DFT results

| compound | symmetry | case | method | remark | result | lab value |
|---|---|---|---|---|---|---|
| V6BaO11 | P6_3/mmc | - | HSEsol | - | lattice constant a 5.776 Å; lattice constant c 13.159 Å | - |
| SrHI3O9 | P2_1/c | structure from r2SCAN relaxation | r2SCAN with independent particles and HSE06's gap, where absorption reaches 1 per μm | - | calculated optical gap 4.59 eV | - |
| V2CaO6 | C2/m | - | HSE06 | it relaxed far from the starting structure | static dielectric constant 10 | static permittivity = 10.2 (monoclinic, ceramic, microwave frequency, 95.5% dense) |
| 2H-WSe2 | - | - | HSE06 | - | calculated band gap 2.0 eV | band gap = 1.2 eV (2H, bulk, indirect) |